formula  theory  result
Ir grown pseudomorphically on Al(100)  r2SCAN+rVV10  misfit strain ε$_{m}$ of the film, referenced to its own fcc (100) (tensile positive) 4.1 %
Rh grown pseudomorphically on V(100)  r2SCAN+rVV10  misfit strain ε$_{m}$ of the film, referenced to its own fcc (100) (tensile positive) 11.1 %; lattice mismatch strain of the film against bcc (100) at the same volume per atom (positive if the film is stretched) -1.0 %
pseudomorphic Ti on Ir(100)  r2SCAN+rVV10  coherency strain relative to fcc (100) with the same volume per atom (tensile positive) -6.4 %
pseudomorphic W/TiC(100) with a clean substrate surface  r2SCAN+rVV10  biaxial coherency strain relative to the film's own unstrained body-centered cubic (100) plane (positive in tension) -3.4 %
pseudomorphic Ta/ZrN(100) with a clean substrate surface  r2SCAN+rVV10  biaxial coherency strain relative to the film's own unstrained body-centered cubic (100) plane (positive in tension) -1.8 %
Ti grown pseudomorphically on Ag(100)  r2SCAN+rVV10  coherency strain relative to fcc (100) with the same volume per atom (tensile positive) -0.4 %
pseudomorphic Ru/MgO(100) with a clean substrate surface  r2SCAN+rVV10  lattice mismatch strain of the film against bcc (100) at the same volume per atom (positive if the film is stretched) -0.9 %
Pt grown pseudomorphically on Nb(100)  r2SCAN+rVV10  misfit strain ε$_{m}$ of the film, referenced to its own fcc (100) (tensile positive) 18.7 %; lattice mismatch strain of the film against bcc (100) at the same volume per atom (positive if the film is stretched) 5.7 %
Au grown pseudomorphically on Al(100)  r2SCAN+rVV10  misfit strain ε$_{m}$ of the film, referenced to its own fcc (100) (tensile positive) -2.7 %
pseudomorphic Hf on Mo(100)  r2SCAN+rVV10  coherency strain relative to fcc (100) with the same volume per atom (tensile positive) -0.2 %
pseudomorphic Cu on bare MgO(100)  r2SCAN+rVV10  misfit strain ε$_{m}$ of the film, referenced to its own fcc (100) (tensile positive) 17.8 %; lattice mismatch strain of the film against bcc (100) at the same volume per atom (positive if the film is stretched) 5.0 %
pseudomorphic Re on Mg(0001)  r2SCAN+rVV10  lattice mismatch strain with respect to the film's own hcp (0001) (positive for a film in tension) 15.5 %
Al grown pseudomorphically on Ru(0001)  r2SCAN+rVV10  misfit strain ε$_{m}$ of the film, referenced to its own fcc (111) (tensile positive) -4.4 %
Ir grown pseudomorphically on Ru(0001)  r2SCAN+rVV10  misfit strain ε$_{m}$ of the film, referenced to its own fcc (111) (tensile positive) -0.5 %
Ir grown pseudomorphically on Pd(111)  r2SCAN+rVV10  misfit strain ε$_{m}$ of the film, referenced to its own fcc (111) (tensile positive) 1.5 %
pseudomorphic Hf overlayer on bare TiN(111)-Ti  r2SCAN+rVV10  lattice mismatch strain with respect to the film's own hcp (0001) (positive for a film in tension) -6.3 %
pseudomorphic Pt overlayer on bare WC(0001)-W  r2SCAN+rVV10  misfit strain ε$_{m}$ of the film, referenced to its own fcc (111) (tensile positive) 4.7 %
pseudomorphic Al film on TiN(111), with the next N layer fully replaced by O  r2SCAN+rVV10  misfit strain ε$_{m}$ of the film, referenced to its own fcc (111) (tensile positive) 5.9 %
pseudomorphic Os/ZrN(100) with a clean substrate surface  r2SCAN+rVV10  lattice mismatch strain of the film against bcc (100) at the same volume per atom (positive if the film is stretched) 6.8 %
Zn grown pseudomorphically on Mg(0001)  r2SCAN+rVV10  lattice mismatch strain with respect to the film's own hcp (0001) (positive for a film in tension) 22.4 %; coherency strain relative to fcc (111) with the same volume per atom (tensile positive) 16.8 %
Fe grown pseudomorphically on Ag(100)  r2SCAN+rVV10  biaxial coherency strain relative to the film's own unstrained body-centered cubic (100) plane (positive in tension) 1.0 %
Pd grown pseudomorphically on Ru(0001)  r2SCAN+rVV10  misfit strain ε$_{m}$ of the film, referenced to its own fcc (111) (tensile positive) -2.0 %